- [CoCl₂(H₂O)₄]+ (solvent: water), octahedral, singlet: B3LYP-D4/C-PCM with no outer waters (remark: a closed shell was kept, though an open one is lower) maximum harmonic vibrational wavenumber 3763 cm^-1
- V_O + N near the interface of a-Al₂O₃ on a-In₃GaZn₂O₈, 6.7 Å into the amorphous In3GaZn2O8 from interface 2: HSE (remark: one site in one model; a metastable level; the glass itself may hold the carrier; includes a wider rearrangement of the stack; an unsure charge correction; this method missed its lab check) ε(+4/+3) − E_VBM, a-In₃GaZn₂O₈ 1.93 eV
- wurtzite Al₀.₆₇Sc₀.₃₃N containing 16.7 at.% lanthanum relative to total cations, (0001) film at -3% biaxial strain, one quasi-random Al24Sc16La8N48 cell: GGA-PBEsol (remark: not checked against measurements) longitudinal acoustic velocity along c (open circuit) 7.41 km/s
- Ga₂O₃ with an amorphous structure, O atom (neighbours Ga at 1.78 Å (which has 4 O), Ga at 1.78 Å (4 O); 3.63 Å from the defect) at an O vacancy (charge 0; the missing O was bonded to 3 Ga; nearest metals Ga at 1.3 Å, Ga at 1.7 Å, Ga at 2.4 Å, Ga at 3.3 Å and Ga at 3.7 Å): r²SCAN (remark: not checked against measurements; a learned potential made the glass; with the core hole its sign may differ) ΔE_B(O 1s, initial state) with respect to the pristine-film O average -0.95 eV, O 1s binding energy shift without final-state effects, relative to the same atom in the absence of the defect -1.20 eV